Simulation summary

r²SCAN+rVV10 run on polar orthorhombic (Pca21) ZrO2 with Ti on 6.25% of the cation sites, (111) film at +1% biaxial strain, one quasi-random Zr30Ti2O64 cell finished: volume per cation = 34.01 Å³, average anion off-centering along the polar direction, relative to the fluorite sites = 0.260 Å, (σ_xx + σ_yy)/2 with z along the plane normal, tensile positive = 2.6 GPa
r²SCAN+rVV10 run on Lu-doped wurtzite GaN with Lu on 8.33% of cation sites, (0001) film at -3% biaxial strain, one quasi-random Ga44Lu4N48 cell, uniform polarization reversal through the layered hexagonal structure finished: volume per cation at the transition state = 24.69 Å³, c/a ratio at the transition state = 1.869, calculated electronic band gap (at the transition state) = 1.80 eV
r²SCAN+rVV10 run on Y-substituted GaN in the layered hexagonal phase, kept flat, with Y at 41.7% cation-site occupancy, stress-free, one quasi-random Ga28Y20N48 cell finished: volume per cation = 27.20 Å³, c/a = 1.326
r²SCAN+rVV10 run on zinc-blende GaN co-doped with 4.17% Be on the cation sublattice and 4.17% O on the anion sublattice, stress-free, one quasi-random Ga46Be2N46O2 cell finished: volume per cation = 22.34 Å³
r²SCAN+rVV10 run on Hf0.5Zr0.5O2 in the tetragonal P42/nmc phase with 6.25% titanium substitution on the cation sublattice, clamped to the polar phase's (001) plane at -2% biaxial strain, in its own lowest orientation, one quasi-random Hf15Zr15Ti2O64 cell finished: volume per cation = 32.24 Å³, (σ_xx + σ_yy)/2 with z along the plane normal, tensile positive = -9.1 GPa
r²SCAN+rVV10 run on lithium- and hafnium-codoped wurtzite GaN, with 4.17% and 8.33% of cation sites occupied, respectively, stress-free, one quasi-random Ga42Hf4Li2N48 cell finished: volume per cation = 23.20 Å³, c/a = 1.617, mean wurtzite internal parameter u = 0.3783
r²SCAN+rVV10 run on cubic rocksalt (B1) ZnO with 4.17% calcium substitution on the cation sublattice, stress-free, one quasi-random Zn46Ca2O48 cell finished: volume per cation = 19.55 Å³
r²SCAN+rVV10 run on cubic rocksalt (B1) GaN with 2.08% boron substitution on the cation sublattice, stress-free, one quasi-random Ga47BN48 cell finished: volume per cation = 18.70 Å³
r²SCAN+rVV10 run on antipolar Pbca phase of ZrO2 with 12.5% of the cations replaced by Gd, another 6.25% by Ge and 3.12% of the O atoms removed for charge compensation, stress-free, one quasi-random Zr26Gd4Ge2O62 cell finished: volume per cation = 34.37 Å³
r²SCAN+rVV10 run on orthorhombic Hf0.5Zr0.5O2 (Pbcn, nonpolar) doped with 3.12 cation% Al and 1.56 anion% F, stress-free, one quasi-random Zr16Hf15AlO63F cell finished: volume per cation = 36.35 Å³
r²SCAN+rVV10 run on tetragonal (P42/nmc) ZrO2 with Al on 3.12% of the cation sites, Y on 3.12% of the cation sites and compensating vacancies on 1.56% of the O sites, stress-free, one quasi-random Zr30AlYO63 cell finished: volume per cation = 33.53 Å³
r²SCAN+rVV10 run on Pca2₁ Hf0.5Zr0.5O2 with La on 12.5% and Ta on 12.5% of the cation sites, stress-free, one quasi-random Hf12Zr12La4Ta4O64 cell (remark: the polar phase is strongly distorted) finished: volume per cation = 35.33 Å³, average anion off-centering along the polar direction, relative to the fluorite sites = 0.171 Å
r²SCAN+rVV10 run on B-doped wurtzite AlN with B on 8.33% of cation sites, stress-free, one quasi-random Al44B4N48 cell, lowest unconstrained path found for polarization reversal in 48 formula units finished: volume per cation at the transition state = 20.32 Å³, c/a ratio at the transition state = 1.621, calculated electronic band gap (at the transition state) = 4.48 eV
r²SCAN+rVV10 run on La-doped wurtzite AlN with La on 16.7% of cation sites, (0001) film at -3% biaxial strain, one quasi-random Al40La8N48 cell, uniform polarization reversal through the layered hexagonal structure finished: volume per cation at the transition state = 24.48 Å³, c/a ratio at the transition state = 1.812, calculated electronic band gap (at the transition state) = 1.54 eV
r²SCAN+rVV10 run on scandium-doped ZrO2 in the polar Pca2_1 phase, Sc on 6.25% of cation sites with compensating V_O on 1.56% of O sites, clamped to the polar phase's (001) plane at 0% biaxial strain, in its own lowest orientation, one quasi-random Zr30Sc2O63 cell finished: volume per cation = 33.89 Å³, (σ_xx + σ_yy)/2 with z along the plane normal, tensile positive = 0.0 GPa
r²SCAN+rVV10 run on non-polar orthorhombic (Pbcn) HfO2 with Si on 3.12% of the cation sites and uncompensated vacancies on 1.56% of the O sites, stress-free, one quasi-random Hf31SiO63 cell finished: volume per cation = 36.05 Å³
r²SCAN+rVV10 run on Gd-substituted AlN in the layered hexagonal phase, kept flat, with Gd at 33.3% cation-site occupancy, stress-free, one quasi-random Al32Gd16N48 cell finished: volume per cation = 25.13 Å³, c/a = 1.322
r²SCAN+rVV10 run on barium-doped Hf0.25Zr0.75O2 in the polar Pca2_1 phase, Ba on 6.25% of cation sites with compensating V_O on 3.12% of O sites, stress-free, one quasi-random Zr23Hf7Ba2O62 cell finished: volume per cation = 34.36 Å³, average anion off-centering along the polar direction, relative to the fluorite sites = 0.297 Å
r²SCAN+rVV10 run on wz-Al0.67Sc0.33N containing compensating V_cation (4.17% of cation sites) and V_N (4.17% of N sites), stress-free, one quasi-random Al30Sc16N46 cell finished: volume per cation = 22.52 Å³, c/a = 1.402, mean wurtzite internal parameter u = 0.4397
r²SCAN+rVV10 run on polar orthorhombic (Pca21) Hf0.5Zr0.5O2 with Bi on 12.5% of the cation sites and compensating vacancies on 3.12% of the O sites, stress-free, one quasi-random Hf14Zr14Bi4O62 cell, uniform polarization reversal through the tetragonal structure finished: volume per cation at the transition state = 34.62 Å³, calculated electronic band gap (at the transition state) = 2.51 eV
r²SCAN+rVV10 run on Ga-doped wurtzite Al0.75Sc0.25N with Ga on 8.33% of cation sites, (0001) film at -3% biaxial strain, one quasi-random Al32Sc12Ga4N48 cell, uniform polarization reversal through the layered hexagonal structure finished: volume per cation at the transition state = 19.97 Å³, c/a ratio at the transition state = 1.508, calculated electronic band gap (at the transition state) = 2.41 eV
r²SCAN+rVV10 run on Lu/Ta co-doped orthorhombic Pbcn HfO2 with 6.25% Lu and 6.25% Ta on the cation sites, stress-free, one quasi-random Hf28Lu2Ta2O64 cell finished: volume per cation = 36.51 Å³
r²SCAN+rVV10 run on polar orthorhombic (Pca21) Hf0.5Zr0.5O2 with Si on 6.25% of the cation sites, (001) film at -2% biaxial strain, one quasi-random Hf15Zr15Si2O64 cell, uniform polarization reversal through the tetragonal structure finished: volume per cation at the transition state = 32.56 Å³, calculated electronic band gap (at the transition state) = 4.75 eV
r²SCAN+rVV10 run on strontium-substituted ZrO2 in the ferroelectric o-phase (Pca21) with a cation doping level of 6.25%, a compensating vacancy concentration of 3.12% of O sites and sequential dopant filling of adjacent (001) cation layers, stress-free, Zr30Sr2O62 cell, lowest unconstrained path found for polarization reversal in 32 formula units finished: volume per cation at the transition state = 34.17 Å³, calculated electronic band gap (at the transition state) = 4.11 eV